Simulation summary

low-density amorphous InGaZnO4 (5.24 g/cm³), H atom (of a hydroxyl; nearest O at 0.982 and 1.77 Å; its O has In at 2.20 Å (which has 6 O), In at 2.22 Å (6 O), In at 2.22 Å (6 O)) at interstitial H (charge +1; as a hydroxyl; nearest metals Zn at 2.4 Å, Zn at 2.4 Å, In at 2.7 Å, In at 2.7 Å and In at 2.7 Å) | HSE06 on r²SCAN geometries (remark: such values missed their lab check, which had only other elements; a learned potential made the glass) | quadrupole coupling C_Q of ²H 0.234 MHz | field-gradient asymmetry η 0.04